Formula & Symmetry & Case & Theory & Remark & Theoretical band gap [eV] \\
\hline
MgSm₂SiO₆ & P2₁/c, no. 14 & - & HSE & 4f levels left out & 6.37 \\
Cd₃Ba₂O₅ & C2/m, no. 12 & - & HSE & - & 1.79 \\
TaBaRbO₄ & P4/nmm, no. 129 & - & HSE & - & 3.59 \\
Nb₄C₅ & Pm, no. 6 & no spin & r²SCAN & - & 0.00 \\